Relaxed structures from a DFT study of these cases:
- atomic P on the Ti(0001) surface; 1.9 P atoms/nm²
- subsurface interstitial P under the Ti(0001) surface; 1.9 P atoms/nm²

They can include metastable forms, forms that only their symmetry keeps from distorting, and reference structures, such as a clean host or a free molecule. Many lattices were held, and may come from another functional. Learned potentials proposed many of the starting structures, and made any amorphous part.

A slab (1 P and 42 Ti atoms), relaxed in rev-vdW-DF2 with the first 14 atoms held:
43
Lattice="7.7096 0 0 -3.8548 6.6767 0 0 0 25" pbc="T T F"
Ti 6.058 0.318 5.5
Ti 1.101 1.272 5.5
Ti 3.855 2.225 5.5
Ti -1.101 3.179 5.5
Ti 1.652 4.133 5.5
Ti 4.405 5.087 5.5
Ti -0.551 6.041 5.5
Ti 4.406 0.636 7.805
Ti -0.551 1.59 7.805
Ti 2.203 2.543 7.805
Ti 4.956 3.497 7.805
Ti 0 4.451 7.805
Ti 2.753 5.405 7.805
Ti -2.203 6.359 7.805
Ti 6.058 0.303 10.093
Ti 1.129 1.272 10.104
Ti 4.389 5.071 10.144
Ti 3.881 2.245 10.166
Ti -1.135 3.233 10.16
Ti 1.609 4.103 10.156
Ti -0.525 6.037 10.165
Ti -0.552 1.608 12.312
Ti 4.454 0.743 12.421
Ti 2.766 5.406 12.385
Ti -2.285 6.355 12.391
Ti 2.241 2.494 12.457
Ti 4.891 3.509 12.568
Ti -0.033 4.417 12.56
Ti -0.526 6.349 14.536
Ti 6.18 0.117 14.617
Ti 1.085 1.328 14.65
Ti 1.795 4.154 14.665
Ti -1.165 2.887 14.794
Ti 4.743 5.056 15.024
Ti 3.731 2.391 15.249
Ti -0.148 4.788 16.432
Ti -0.486 1.04 16.872
Ti 2.131 0.156 16.993
Ti 4.863 0.422 17.01
Ti 2.986 4.742 17.031
Ti 1.182 2.782 17.185
Ti 5.54 3.46 17.365
P 3.467 2.305 17.871

A slab (1 P and 42 Ti atoms), relaxed in rev-vdW-DF2 with the first 14 atoms held:
43
Lattice="7.7096 0 0 -3.8548 6.6767 0 0 0 25" pbc="T T F"
Ti 6.058 0.318 5.5
Ti 1.101 1.272 5.5
Ti 3.855 2.225 5.5
Ti -1.101 3.179 5.5
Ti 1.652 4.133 5.5
Ti 4.405 5.087 5.5
Ti -0.551 6.041 5.5
Ti 4.406 0.636 7.805
Ti -0.551 1.59 7.805
Ti 2.203 2.543 7.805
Ti 4.956 3.497 7.805
Ti 0 4.451 7.805
Ti 2.753 5.405 7.805
Ti -2.203 6.359 7.805
Ti 6.049 0.306 10.139
Ti 1.106 1.275 10.128
Ti -1.108 3.193 10.131
Ti 1.65 4.118 10.139
Ti 4.41 5.077 10.142
Ti -0.548 6.055 10.142
Ti 3.868 2.222 10.163
Ti -0.547 1.625 12.402
Ti 2.195 2.532 12.44
Ti -0.024 4.44 12.422
Ti 2.799 5.363 12.421
Ti -2.252 6.354 12.44
Ti 4.401 0.598 12.463
Ti 5 3.502 12.485
Ti 6.216 0.27 14.66
Ti 1.078 1.196 14.744
Ti 3.86 2.243 14.744
Ti 1.571 4.286 14.734
Ti -0.654 5.998 14.738
Ti -1.097 3.051 14.913
Ti 4.466 4.972 14.928
Ti 4.595 0.512 16.74
Ti 2.069 2.67 16.759
Ti -0.502 1.454 17.045
Ti -0.107 4.5 16.983
Ti 2.796 5.38 16.996
Ti -2.06 6.501 17.111
Ti 4.837 3.282 17.172
P 3.277 1.511 18.455

A slab (1 P and 42 Ti atoms), relaxed in rev-vdW-DF2 with the first 14 atoms held:
43
Lattice="7.7096 0 0 -3.8548 6.6767 0 0 0 25" pbc="T T F"
Ti 6.058 0.318 5.5
Ti 1.101 1.272 5.5
Ti 3.855 2.225 5.5
Ti -1.101 3.179 5.5
Ti 1.652 4.133 5.5
Ti 4.405 5.087 5.5
Ti -0.551 6.041 5.5
Ti 4.406 0.636 7.805
Ti -0.551 1.59 7.805
Ti 2.203 2.543 7.805
Ti 4.956 3.497 7.805
Ti 0 4.451 7.805
Ti 2.753 5.405 7.805
Ti -2.203 6.359 7.805
Ti 6.051 0.321 10.145
Ti 1.095 1.274 10.138
Ti 3.857 2.231 10.145
Ti -1.101 3.174 10.147
Ti 1.65 4.135 10.131
Ti 4.404 5.082 10.139
Ti -0.548 6.043 10.138
Ti 4.367 0.642 12.439
Ti -0.541 1.556 12.443
Ti 2.187 2.581 12.439
Ti 4.973 3.523 12.442
Ti 0.035 4.447 12.442
Ti 2.725 5.379 12.437
Ti -2.201 6.358 12.423
Ti 6.016 0.285 14.731
Ti 3.833 2.257 14.732
Ti -1.065 3.172 14.729
Ti 1.263 1.27 14.772
Ti 4.313 5.236 14.771
Ti -0.632 5.895 14.785
Ti 1.648 4.124 14.951
Ti -0.464 1.568 16.832
Ti 4.913 3.592 16.825
Ti 4.343 0.575 16.854
Ti -2.209 6.361 17.036
Ti 2.317 2.51 17.076
Ti -0.102 4.347 17.08
Ti 2.705 5.525 17.066
P 5.517 1.943 18.493

A slab (1 P and 42 Ti atoms), relaxed in rev-vdW-DF2 with the first 14 atoms held:
43
Lattice="7.7096 0 0 -3.8548 6.6767 0 0 0 25" pbc="T T F"
Ti 6.058 0.318 5.5
Ti 1.101 1.272 5.5
Ti 3.855 2.225 5.5
Ti -1.101 3.179 5.5
Ti 1.652 4.133 5.5
Ti 4.405 5.087 5.5
Ti -0.551 6.041 5.5
Ti 4.406 0.636 7.805
Ti -0.551 1.59 7.805
Ti 2.203 2.543 7.805
Ti 4.956 3.497 7.805
Ti 0 4.451 7.805
Ti 2.753 5.405 7.805
Ti -2.203 6.359 7.805
Ti 6.077 0.303 10.119
Ti 3.839 2.246 10.123
Ti -1.103 3.185 10.141
Ti -0.568 5.998 10.117
Ti 1.13 1.287 10.154
Ti 1.647 4.155 10.187
Ti 4.375 5.1 10.156
Ti 4.382 0.639 12.318
Ti -0.585 1.61 12.408
Ti 4.983 3.488 12.417
Ti -2.181 6.373 12.418
Ti 2.183 2.622 12.503
Ti 0.026 4.412 12.489
Ti 2.699 5.421 12.514
Ti 3.808 2.103 14.644
Ti 6.024 0.488 14.683
Ti 1.015 1.226 14.711
Ti 4.428 5.03 14.669
Ti -0.378 5.98 14.693
Ti -1.127 3.208 14.89
Ti 1.67 4.003 15.258
P 2.386 2.097 16.791
Ti 2.895 5.83 16.796
Ti -2.135 6.34 16.818
Ti 4.44 3.558 16.926
Ti 4.42 0.585 16.957
Ti -0.108 1.954 17.115
Ti -0.286 4.604 17.114
Ti 1.915 3.872 18.315

A slab (1 P and 42 Ti atoms), relaxed in rev-vdW-DF2 with the first 14 atoms held:
43
Lattice="7.7096 0 0 -3.8548 6.6767 0 0 0 25" pbc="T T F"
Ti 6.058 0.318 5.5
Ti 1.101 1.272 5.5
Ti 3.855 2.225 5.5
Ti -1.101 3.179 5.5
Ti 1.652 4.133 5.5
Ti 4.405 5.087 5.5
Ti -0.551 6.041 5.5
Ti 4.406 0.636 7.805
Ti -0.551 1.59 7.805
Ti 2.203 2.543 7.805
Ti 4.956 3.497 7.805
Ti 0 4.451 7.805
Ti 2.753 5.405 7.805
Ti -2.203 6.359 7.805
Ti -1.133 3.26 10.09
Ti 1.553 3.984 10.071
Ti 4.528 5.092 10.106
Ti 6.016 0.409 10.159
Ti 1.11 1.248 10.16
Ti -0.481 6.125 10.221
Ti 3.836 2.255 10.262
Ti 2.722 5.16 12.03
Ti -0.541 1.833 12.349
Ti -0.045 4.543 12.428
Ti 4.97 3.547 12.479
Ti -2.274 6.425 12.519
Ti 2.176 2.467 12.596
Ti 4.644 0.579 12.795
P 3.168 6.613 13.818
Ti 1.675 4.59 14.623
Ti 3.911 2.32 14.905
Ti -1.016 3.288 14.912
Ti 0.977 1.361 15.004
Ti -0.659 6.305 14.975
Ti 4.425 5.036 15.143
Ti 5.873 0.582 15.809
Ti 2.209 2.912 16.87
Ti 0.114 4.799 16.942
Ti 5.059 3.407 17.139
Ti -2.394 6.542 17.159
Ti -0.329 2.022 17.445
Ti 3.915 0.895 17.504
Ti 2.817 5.344 17.452

A slab (1 P and 42 Ti atoms), relaxed in rev-vdW-DF2 with the first 14 atoms held:
43
Lattice="7.7096 0 0 -3.8548 6.6767 0 0 0 25" pbc="T T F"
Ti 6.058 0.318 5.5
Ti 1.101 1.272 5.5
Ti 3.855 2.225 5.5
Ti -1.101 3.179 5.5
Ti 1.652 4.133 5.5
Ti 4.405 5.087 5.5
Ti -0.551 6.041 5.5
Ti 4.406 0.636 7.805
Ti -0.551 1.59 7.805
Ti 2.203 2.543 7.805
Ti 4.956 3.497 7.805
Ti 0 4.451 7.805
Ti 2.753 5.405 7.805
Ti -2.203 6.359 7.805
Ti 5.995 0.428 10.125
Ti 1.038 1.161 10.122
Ti -0.972 3.184 10.128
Ti 3.861 2.194 10.159
Ti 1.624 4.157 10.158
Ti 4.439 5.103 10.159
Ti -0.548 6.045 10.244
Ti 2.1 2.414 12.288
Ti 5.123 3.48 12.305
Ti 2.698 5.564 12.299
Ti -0.549 1.592 12.461
Ti 4.366 0.703 12.573
Ti 0.083 4.463 12.575
Ti -2.228 6.294 12.569
P 3.295 3.811 13.769
Ti 6.08 0.225 14.873
Ti 1.192 1.336 14.866
Ti -1.176 3.222 14.874
Ti -0.543 6.043 14.98
Ti 3.943 2.085 15.27
Ti 1.498 4.147 15.286
Ti 4.5 5.224 15.259
Ti -0.535 1.598 16.932
Ti 4.535 0.424 17.27
Ti 2.182 2.512 17.271
Ti 5.009 3.489 17.264
Ti -0.235 4.46 17.283
Ti 2.767 5.46 17.272
Ti -2.073 6.569 17.269

A slab (1 P and 42 Ti atoms), relaxed in rev-vdW-DF2 with the first 14 atoms held:
43
Lattice="7.7096 0 0 -3.8548 6.6767 0 0 0 25" pbc="T T F"
Ti 6.058 0.318 5.5
Ti 1.101 1.272 5.5
Ti 3.855 2.225 5.5
Ti -1.101 3.179 5.5
Ti 1.652 4.133 5.5
Ti 4.405 5.087 5.5
Ti -0.551 6.041 5.5
Ti 4.406 0.636 7.805
Ti -0.551 1.59 7.805
Ti 2.203 2.543 7.805
Ti 4.956 3.497 7.805
Ti 0 4.451 7.805
Ti 2.753 5.405 7.805
Ti -2.203 6.359 7.805
Ti 1.07 1.239 10.05
Ti 1.571 4.204 10.118
Ti 6.071 0.328 10.184
Ti 3.99 2.225 10.155
Ti -1.092 3.305 10.202
Ti 4.356 4.989 10.155
Ti -0.529 6.096 10.189
Ti 2.237 2.49 12.135
Ti -0.462 1.8 12.342
Ti -2.356 6.334 12.333
Ti 2.815 5.338 12.417
Ti 4.32 0.594 12.574
Ti 0.043 4.516 12.641
Ti 4.934 3.371 12.68
Ti 2.304 3.697 14.427
P -0.95 6.068 14.402
Ti 6.458 0.562 14.473
Ti 1.222 1.299 14.653
Ti 4.429 5.17 14.956
Ti 4.053 1.666 15.118
Ti -0.738 3.495 15.128
Ti 1.084 5.617 15.707
Ti -1.55 6.098 16.821
Ti -0.501 1.305 16.894
Ti 2.236 2.74 16.899
Ti 5.046 3.411 16.965
Ti 3.215 5.342 17.473
Ti 4.575 0.726 17.671
Ti 0.007 4.102 17.72

A slab (1 P and 42 Ti atoms), relaxed in rev-vdW-DF2 with the first 14 atoms held:
43
Lattice="7.7096 0 0 -3.8548 6.6767 0 0 0 25" pbc="T T F"
Ti 6.058 0.318 5.5
Ti 1.101 1.272 5.5
Ti 3.855 2.225 5.5
Ti -1.101 3.179 5.5
Ti 1.652 4.133 5.5
Ti 4.405 5.087 5.5
Ti -0.551 6.041 5.5
Ti 4.406 0.636 7.805
Ti -0.551 1.59 7.805
Ti 2.203 2.543 7.805
Ti 4.956 3.497 7.805
Ti 0 4.451 7.805
Ti 2.753 5.405 7.805
Ti -2.203 6.359 7.805
Ti 6.013 0.392 10.083
Ti -1.104 3.156 10.111
Ti 1.102 1.204 10.19
Ti 3.798 2.213 10.224
Ti 1.62 4.053 10.174
Ti 4.535 5.104 10.164
Ti -0.502 6.059 10.195
Ti 2.821 5.472 12.201
Ti -0.556 1.538 12.36
Ti 4.926 3.448 12.422
Ti -0.181 4.39 12.405
Ti 4.529 0.539 12.511
Ti 2.128 2.516 12.504
Ti -2.077 6.432 12.581
P 3.1 4.074 14.221
Ti 0.943 5.255 14.633
Ti -0.987 2.671 14.826
Ti 3.489 6.621 14.835
Ti -2.274 4.622 14.949
Ti 4.225 1.967 14.975
Ti 1.421 2.428 15.197
Ti 2.611 0.063 15.347
Ti 2.82 4.407 16.654
Ti 5.205 0.174 16.785
Ti -0.141 4.379 16.879
Ti -0.131 1.572 17.175
Ti -2.674 5.815 17.342
Ti 2.876 1.696 17.403
Ti 5.237 3.041 17.474

A slab (1 P and 42 Ti atoms), relaxed in rev-vdW-DF2 with the first 14 atoms held:
43
Lattice="7.7096 0 0 -3.8548 6.6767 0 0 0 25" pbc="T T F"
Ti 6.058 0.318 5.5
Ti 1.101 1.272 5.5
Ti 3.855 2.225 5.5
Ti -1.101 3.179 5.5
Ti 1.652 4.133 5.5
Ti 4.405 5.087 5.5
Ti -0.551 6.041 5.5
Ti 4.406 0.636 7.805
Ti -0.551 1.59 7.805
Ti 2.203 2.543 7.805
Ti 4.956 3.497 7.805
Ti 0 4.451 7.805
Ti 2.753 5.405 7.805
Ti -2.203 6.359 7.805
Ti 6.061 0.354 10.128
Ti -1.127 3.147 10.094
Ti 4.482 5.09 10.138
Ti -0.571 6.091 10.133
Ti 1.079 1.271 10.186
Ti 3.835 2.215 10.158
Ti 1.655 4.114 10.185
Ti -0.207 4.463 12.321
Ti 2.867 5.481 12.318
Ti 4.95 3.41 12.425
Ti 4.488 0.482 12.458
Ti -0.485 1.648 12.498
Ti 2.271 2.478 12.499
Ti -2.23 6.429 12.525
Ti 1.49 4.448 14.365
Ti 6.395 0.268 14.841
Ti 4.056 1.975 14.762
Ti -1.072 3.106 14.822
Ti 4.292 4.795 14.77
Ti -0.728 5.907 14.8
Ti 1.235 1.48 15.111
P 2.611 3.333 16.156
Ti 4.479 0.236 16.89
Ti 0.326 4.058 16.887
Ti -2.379 6.077 16.947
Ti 4.92 3.281 17.067
Ti -0.492 1.467 17.199
Ti 2.823 5.431 17.379
Ti 2.327 1.725 17.855

A slab (1 P and 42 Ti atoms), relaxed in rev-vdW-DF2 with the first 14 atoms held:
43
Lattice="7.7096 0 0 -3.8548 6.6767 0 0 0 25" pbc="T T F"
Ti 6.058 0.318 5.5
Ti 1.101 1.272 5.5
Ti 3.855 2.225 5.5
Ti -1.101 3.179 5.5
Ti 1.652 4.133 5.5
Ti 4.405 5.087 5.5
Ti -0.551 6.041 5.5
Ti 4.406 0.636 7.805
Ti -0.551 1.59 7.805
Ti 2.203 2.543 7.805
Ti 4.956 3.497 7.805
Ti 0 4.451 7.805
Ti 2.753 5.405 7.805
Ti -2.203 6.359 7.805
Ti 1.017 1.2 10.144
Ti -1.043 3.157 10.125
Ti 1.641 4.146 10.124
Ti 4.502 5.101 10.147
Ti 5.986 0.373 10.153
Ti 3.85 2.235 10.228
Ti -0.572 6.123 10.199
Ti 2.014 2.479 12.342
Ti 2.881 5.379 12.295
Ti -0.597 1.544 12.439
Ti 5.055 3.489 12.416
Ti -0.038 4.55 12.378
Ti 4.441 0.581 12.581
Ti -2.193 6.38 12.564
P 3.197 3.565 14.095
Ti 1.465 5.22 14.62
Ti -0.694 3.368 14.782
Ti -2.861 5.01 14.928
Ti 7.13 0.515 14.96
Ti 1.662 1.905 15.14
Ti 4.713 1.97 15.238
Ti -0.666 6.435 15.231
Ti 2.857 4.053 16.574
Ti 5.588 0.05 17.031
Ti 0.107 4.764 17.13
Ti -2.782 6.433 17.082
Ti -0.033 2.057 17.192
Ti 5.412 3.526 17.228
Ti 3.148 1.469 17.44
